Hf3Zn4Ga2 [C2/m] | r2SCAN meta-GGA | interband ε2 averaged over 800–2500 nm 21
Ta4Zn5 [I4/mmm] | r2SCAN meta-GGA | interband ε2 averaged over 800–2500 nm 24
Zr4C2P [Cmcm] | r2SCAN meta-GGA | interband ε2 averaged over 800–2500 nm 33
Sc3Sb2Te [Immm] | r2SCAN+rVV10 | interband ε2 averaged over 800–2500 nm 6.9